We ran RPBE on cluster of 4 Re atoms on Co(0001) (lowest form found, unreacted with the surface) (remark: the same calculation in r2SCAN+rVV10 missed its lab check) and found that its binding energy per atom against isolated adatoms (positive if bound) is 1.44 eV, its energy to detach one atom as an isolated adatom is 2.15 eV, its energy per atom relative to the bulk metal is 1.77 eV, its binding energy per atom against free atoms (positive if bound) is 5.28 eV and its energy to split into adsorbed clusters of 2 and 2 atoms is 2.75 eV.
We ran HSE06+D3(BJ)//r2SCAN+rVV10 on an adsorbed Rh2 cluster on an α-cristobalite SiO2(101) slab with areal densities of 2.4 nm⁻² for OSi(CH3)3 and 2.4 nm⁻² for OH (lowest form found, unreacted with the surface) (remark: the same calculation in r2SCAN+rVV10 missed its lab check; an atom lies within the surface; may include a change of the surface itself; rests on an intact structure that is metastable against reacting with the surface) and found that its binding energy per atom against isolated adatoms (positive if bound) is 0.45 eV and its energy to detach one atom as an isolated adatom is 0.89 eV.